solid Os(C6H8)(C6H6) (C6H8 has SMILES C1=CCCC=C1) (molecular crystal, P212121 symmetry, 4 formula units per primitive cell, putative structure isotypic with the Ru analogue) was studied in r2SCAN+rVV10//rev-vdW-DF2 (remark: the same calculation in rev-vdW-DF2 missed its lab check on differences between like compounds; melting and decomposition are ignored), where its log10 of the 25 °C saturation vapor pressure in Pa equals -2.2, its log10 of the 50 °C saturation vapor pressure in Pa equals -0.8, its log10 of the 100 °C saturation vapor pressure in Pa equals 1.4, its log10 of the 150 °C saturation vapor pressure in Pa equals 3.1 and its temperature giving 1 Torr saturation vapor pressure over the solid equals 394 K.
solid Ga2(C4H11OSi)2(CH2SiMe3)4 (C4H11OSi has SMILES C[Si](C)(C)C[O-], CH2SiMe3 has SMILES C[Si](C)(C)[CH2-]) (P-1 phase, molecular solid, 2 formula units in each primitive cell) was studied in PBE0-D4//rev-vdW-DF2 (remark: the same calculation in rev-vdW-DF2 missed its lab check on differences between like compounds; melting and decomposition are ignored; this method overstates metal-organics' vapor pressures, on average over tenfold), where its log10 of the 25 °C saturation vapor pressure in Pa equals -4.6, its log10 of the 150 °C saturation vapor pressure in Pa equals 2.9, its log10 of the 200 °C saturation vapor pressure in Pa equals 4.7, its log10 of the 250 °C saturation vapor pressure in Pa equals 6.2 and its temperature giving 1 Torr saturation vapor pressure over the solid equals 406 K.
Within rev-vdW-DF2, solid Sr(C9H10BN6)2 (C9H10BN6 has SMILES c1cnn([BH-](n2cccn2)n2cccn2)c1) (P21/c phase, molecular solid, 4 formula units in each primitive cell) (remark: this method missed its lab check on differences between like compounds; melting and decomposition are ignored; this method overstates metal-organics' vapor pressures, on average over tenfold; this functional's sublimation energies depend on the pseudopotentials) is found to have a log10 of the 25 °C saturation vapor pressure in Pa of -8.0, a log10 of the 150 °C saturation vapor pressure in Pa of 0.0, a log10 of the 200 °C saturation vapor pressure in Pa of 2.0, a log10 of the 250 °C saturation vapor pressure in Pa of 3.6 and a temperature giving 1 Torr saturation vapor pressure over the solid of 477 K.
Within rev-vdW-DF2, solid FePb2(hfac)6 (molecular crystal, sp. gr. P-1, primitive cell with 1 formula unit, fully ordered model (real crystal disordered)) (remark: this method missed its lab check on differences between like compounds; melting and decomposition are ignored; this method overstates metal-organics' vapor pressures, on average over tenfold; a very soft mode may overstate the entropy and pressure; this functional's sublimation energies depend on the pseudopotentials) is found to have a log10 of the 25 °C saturation vapor pressure in Pa of -11.5, a log10 of the 175 °C saturation vapor pressure in Pa of 0.1, a log10 of the 225 °C saturation vapor pressure in Pa of 2.3, a log10 of the 275 °C saturation vapor pressure in Pa of 4.2 and a temperature giving 1 Torr saturation vapor pressure over the solid of 493 K.
Within PBE0-D4//rev-vdW-DF2, solid Re(C5HMe4)O3 (C5HMe4 has SMILES Cc1c(C)c(C)[cH-]c1C) (molecular crystal, space group P21/c) (remark: the same calculation in rev-vdW-DF2 missed its lab check on differences between like compounds; melting and decomposition are ignored; this method overstates metal-organics' vapor pressures, on average over tenfold) is found to have a log10 of the 25 °C saturation vapor pressure in Pa of -3.4, a log10 of the 125 °C saturation vapor pressure in Pa of 1.6, a log10 of the 175 °C saturation vapor pressure in Pa of 3.2, a log10 of the 225 °C saturation vapor pressure in Pa of 4.5 and a temperature giving 1 Torr saturation vapor pressure over the solid of 413 K.
solid Ti2(C8H14NO2)2(OiPr)6 (C8H14NO2 has SMILES COCCN=C(C)C=C(C)[O-]) (molecular crystal, space group P-1, 1 formula unit per primitive cell, hypothetical packing copied from the Zr analogue) was studied in r2SCAN+rVV10//rev-vdW-DF2 (remark: the same calculation in rev-vdW-DF2 missed its lab check on differences between like compounds; melting and decomposition are ignored; a very soft mode may overstate the entropy and pressure), where its log10 of the 0 °C saturation vapor pressure in Pa equals -5.3, its log10 of the 25 °C saturation vapor pressure in Pa equals -3.0, its log10 of the 50 °C saturation vapor pressure in Pa equals -1.0, its log10 of the 100 °C saturation vapor pressure in Pa equals 2.2 and its temperature giving 1 Torr saturation vapor pressure over the solid equals 372 K.
Within PBE0-D4//rev-vdW-DF2, solid Cr(C6H5F)(CO)3 (C6H5F has SMILES Fc1ccccc1) (P21/c phase, molecular solid, 4 formula units in each primitive cell) (remark: the same calculation in rev-vdW-DF2 missed its lab check on differences between like compounds; melting and decomposition are ignored; this method overstates metal-organics' vapor pressures, on average over tenfold) is found to have a log10 of the 25 °C saturation vapor pressure in Pa of 0.3, a log10 of the 75 °C saturation vapor pressure in Pa of 2.6, a log10 of the 125 °C saturation vapor pressure in Pa of 4.2 and a temperature giving 1 Torr saturation vapor pressure over the solid of 337 K.
Within PBE0-D4//rev-vdW-DF2, solid Pd(C10H5F7NO)2 (C10H5F7NO has SMILES [O-]C(=Cc1ccccn1)C(F)(F)C(F)(F)C(F)(F)F) (P21/c phase, molecular solid, 2 formula units in each primitive cell) (remark: the same calculation in rev-vdW-DF2 missed its lab check on differences between like compounds; melting and decomposition are ignored; this method overstates metal-organics' vapor pressures, on average over tenfold; a very soft mode may overstate the entropy and pressure) is found to have a log10 of the 25 °C saturation vapor pressure in Pa of -6.8, a log10 of the 175 °C saturation vapor pressure in Pa of 1.7, a log10 of the 225 °C saturation vapor pressure in Pa of 3.4, a log10 of the 275 °C saturation vapor pressure in Pa of 4.8 and a temperature giving 1 Torr saturation vapor pressure over the solid of 459 K.
Within PBE0-D4//rev-vdW-DF2, solid Y2(OtBu)2(C5H5)4 (hypothetical molecular crystal isostructural with its erbium counterpart, space group P21/c, 2 formula units per primitive cell) (remark: the same calculation in rev-vdW-DF2 missed its lab check on differences between like compounds; melting and decomposition are ignored; this method overstates metal-organics' vapor pressures, on average over tenfold; a very soft mode may overstate the entropy and pressure) is found to have a log10 of the 25 °C saturation vapor pressure in Pa of -7.1, a log10 of the 200 °C saturation vapor pressure in Pa of 2.0, a log10 of the 250 °C saturation vapor pressure in Pa of 3.6, a log10 of the 300 °C saturation vapor pressure in Pa of 4.8 and a temperature giving 1 Torr saturation vapor pressure over the solid of 476 K.
Within rev-vdW-DF2, solid Al2(C8H15N2)2(Et)4 (C8H15N2 has SMILES CCC(C)N=C1CCC[N-]1) (P21/c phase, molecular solid, 2 formula units in each primitive cell) (remark: this method missed its lab check on differences between like compounds; melting and decomposition are ignored; this method overstates metal-organics' vapor pressures, on average over tenfold; this functional's sublimation energies depend on the pseudopotentials) is found to have a log10 of the 25 °C saturation vapor pressure in Pa of -4.9, a log10 of the 100 °C saturation vapor pressure in Pa of -0.1, a log10 of the 150 °C saturation vapor pressure in Pa of 2.1, a log10 of the 200 °C saturation vapor pressure in Pa of 3.8 and a temperature giving 1 Torr saturation vapor pressure over the solid of 424 K.
Within rev-vdW-DF2, solid Mn(C7H11)(PMe3)(CO)2 (C7H11 has SMILES C=C(C)[CH-]C(=C)C) (molecular crystal, space group Pnma, 4 formula units per primitive cell) (remark: this method missed its lab check on differences between like compounds; melting and decomposition are ignored; this method overstates metal-organics' vapor pressures, on average over tenfold; a very soft mode may overstate the entropy and pressure; this functional's sublimation energies depend on the pseudopotentials) is found to have a log10 of the 25 °C saturation vapor pressure in Pa of -1.7, a log10 of the 50 °C saturation vapor pressure in Pa of -0.3, a log10 of the 100 °C saturation vapor pressure in Pa of 2.0, a log10 of the 150 °C saturation vapor pressure in Pa of 3.8 and a temperature giving 1 Torr saturation vapor pressure over the solid of 376 K.
Within r2SCAN+rVV10//rev-vdW-DF2, solid Mg2(thd)2(dmamp)2 (molecular crystal, space group P-1, 1 formula unit per primitive cell) (remark: the same calculation in rev-vdW-DF2 missed its lab check on differences between like compounds; melting and decomposition are ignored; a very soft mode may overstate the entropy and pressure) is found to have a log10 of the 25 °C saturation vapor pressure in Pa of -9.3, a log10 of the 150 °C saturation vapor pressure in Pa of -0.4, a log10 of the 200 °C saturation vapor pressure in Pa of 1.9, a log10 of the 250 °C saturation vapor pressure in Pa of 3.7 and a temperature giving 1 Torr saturation vapor pressure over the solid of 479 K.
Within r2SCAN-D4//rev-vdW-DF2, solid Zr(C13H14)(OMe)(Me) (C13H14 has SMILES CC(C)(c1ccc[cH-]1)c1ccc[cH-]1) (P21/c phase, molecular solid, 4 formula units in each primitive cell) (remark: the same calculation in rev-vdW-DF2 missed its lab check on differences between like compounds; melting and decomposition are ignored; this method overstates metal-organics' vapor pressures, on average over tenfold) is found to have a log10 of the 25 °C saturation vapor pressure in Pa of 0.7, a log10 of the 50 °C saturation vapor pressure in Pa of 2.0, a log10 of the 100 °C saturation vapor pressure in Pa of 4.0, a log10 of the 150 °C saturation vapor pressure in Pa of 5.5 and a temperature giving 1 Torr saturation vapor pressure over the solid of 327 K.
solid Os(C17H29)(CO)2H (C17H29 has SMILES CC(C)c1c[c-](C(C)C)c(C(C)C)c1C(C)C) (ordered C2/c representation of a disordered molecular crystal, 4-formula-unit primitive cell, hypothetically packed as in the analogous Ru compound) was studied in r2SCAN-D4//rev-vdW-DF2 (remark: the same calculation in rev-vdW-DF2 missed its lab check on differences between like compounds; melting and decomposition are ignored; this method overstates metal-organics' vapor pressures, on average over tenfold), where its log10 of the 25 °C saturation vapor pressure in Pa equals -0.7, its log10 of the 75 °C saturation vapor pressure in Pa equals 1.9, its log10 of the 125 °C saturation vapor pressure in Pa equals 3.8, its log10 of the 175 °C saturation vapor pressure in Pa equals 5.3 and its temperature giving 1 Torr saturation vapor pressure over the solid equals 353 K.
Within PBE0-D4//rev-vdW-DF2, Mo2Cl10 (solid) (P21/c phase, molecular solid, 4 formula units in each primitive cell) (remark: the same calculation in rev-vdW-DF2 missed its lab check on differences between like compounds; melting and decomposition are ignored; the crystal's vibrations may need more k-points; the crystal's electronic state is unsure) is found to have a log10 of the 25 °C saturation vapor pressure in Pa of 0.9, a log10 of the 75 °C saturation vapor pressure in Pa of 2.9, a log10 of the 125 °C saturation vapor pressure in Pa of 4.4, a log10 of the 175 °C saturation vapor pressure in Pa of 5.5 and a temperature giving 1 Torr saturation vapor pressure over the solid of 327 K.
solid Pd(C7H5O2)2 (C7H5O2 has SMILES O=c1cccccc1[O-]) (molecular crystal, space group P21/c, 4 formula units per primitive cell) was studied in r2SCAN-D4//rev-vdW-DF2 (remark: the same calculation in rev-vdW-DF2 missed its lab check on differences between like compounds; melting and decomposition are ignored; this method overstates metal-organics' vapor pressures, on average over tenfold), where its log10 of the 25 °C saturation vapor pressure in Pa equals -9.9, its log10 of the 225 °C saturation vapor pressure in Pa equals 0.6, its log10 of the 275 °C saturation vapor pressure in Pa equals 2.0, its log10 of the 325 °C saturation vapor pressure in Pa equals 3.2 and its temperature giving 1 Torr saturation vapor pressure over the solid equals 553 K.
Within r2SCAN-D4//rev-vdW-DF2, solid Pt(C10H5F7NO)2 (C10H5F7NO has SMILES [O-]C(=Cc1ccccn1)C(F)(F)C(F)(F)C(F)(F)F) (molecular crystal, space group P21/c, 2 formula units per primitive cell, hypothetical packing copied from the Pd analogue) (remark: the same calculation in rev-vdW-DF2 missed its lab check on differences between like compounds; melting and decomposition are ignored; this method overstates metal-organics' vapor pressures, on average over tenfold; a very soft mode may overstate the entropy and pressure) is found to have a log10 of the 25 °C saturation vapor pressure in Pa of -8.3, a log10 of the 175 °C saturation vapor pressure in Pa of 0.6, a log10 of the 225 °C saturation vapor pressure in Pa of 2.4, a log10 of the 275 °C saturation vapor pressure in Pa of 3.8 and a temperature giving 1 Torr saturation vapor pressure over the solid of 490 K.
solid HgI2 (layered structure, space group P42/nmc, 2 formula units per primitive cell) was studied in rev-vdW-DF2 (remark: this method missed its lab check on differences between like compounds; melting and decomposition are ignored; the volume may be wrong, to judge by measurements; this functional's sublimation energies depend on the pseudopotentials), where its log10 of the 25 °C saturation vapor pressure in Pa equals -2.0, its log10 of the 100 °C saturation vapor pressure in Pa equals 1.0, its log10 of the 150 °C saturation vapor pressure in Pa equals 2.4, its log10 of the 200 °C saturation vapor pressure in Pa equals 3.5 and its temperature giving 1 Torr saturation vapor pressure over the solid equals 413 K.